Simulation summary

DFT (PBEsol) gives V2AlC in P63/mmc (MAX-phase structure, in shear on (0001) along [1-100], other stresses relaxed) (remark: not checked against measurements) an engineering shear strain at peak shear stress of 11.8 %.
DFT (PBEsol) gives trigonal Ni2Al3 in P-3m1, No. 164 (D513 structure, in shear on (0001) along [-12-10], other stresses relaxed) (remark: not checked against measurements; the indices depend on the axes' setting, which may be turned 180° about c from the usual one) an engineering shear strain at peak shear stress of 18.6 %.
r2SCAN meta-GGA gives tetragonal RuO2 in P4_2/mnm, No. 136 (rutile-type structure, in shear on (110) along [001], other stresses relaxed) (remark: not checked against measurements; run without spin, though a magnetic state lies lower at the highest stress; in r2SCAN an instability sets in before the peak; the crystal gives way abruptly) an engineering shear strain at peak shear stress of 28.9 %.
RPBE predicts that tetragonal TaAl3 in I4/mmm, No. 139 (D022 structure, in shear on (110) along [1-11], other stresses relaxed) (remark: not checked against measurements; in r2SCAN an instability sets in before the peak) has an engineering shear strain at peak shear stress of 21 %.
RPBE gives orthorhombic NiGe in Pnma, No. 62 (MnP-type structure, axes b < a < c, in shear on (010) along [001], other stresses relaxed) (remark: not checked against measurements) an engineering shear strain at peak shear stress of 10.5 %.
DFT (PBEsol) predicts that tetragonal Sn in I4_1/amd, No. 141 (white-tin-type structure, in shear on (110) along [001], other stresses relaxed) (remark: not checked against measurements; in r2SCAN an instability sets in before the peak) has an engineering shear strain at peak shear stress of 11.3 %.
DFT (PBEsol) gives hexagonal Ti5Si3 in P6_3/mcm, No. 193 (Mn5Si3-type structure, in shear on (01-10) along [2-1-10], other stresses relaxed) (remark: not checked against measurements) an engineering shear strain at peak shear stress of 28 %.
DFT (PBEsol) gives AlSb in F-43m (in shear on (111) along [1-10], other stresses relaxed) (remark: not checked against measurements) an engineering shear strain at peak shear stress of 24.5 %.
DFT (PBEsol) predicts that tetragonal TiAl in P4/mmm, No. 123 (L10 structure, in shear on (111) along [1-10], other stresses relaxed) (remark: not checked against measurements) has an engineering shear strain at peak shear stress of 21 %.
RPBE predicts that BeO in P63mc (wurtzite structure, in shear on (0001) along [1-100], other stresses relaxed) (remark: not checked against measurements) has an engineering shear strain at peak shear stress of 29.8 %.
RPBE gives cubic MgAl2O4 in Fd-3m, No. 227 (spinel structure, in shear on (111) along [-1-12], other stresses relaxed) (remark: not checked against measurements; in r2SCAN an instability sets in before the peak) an engineering shear strain at peak shear stress of 31.5 %.
DFT (PBEsol) gives ZrN in Fm-3m (in shear on (110) along [001], other stresses relaxed) (remark: not checked against measurements; in r2SCAN an instability sets in before the peak) an engineering shear strain at peak shear stress of 40.9 %.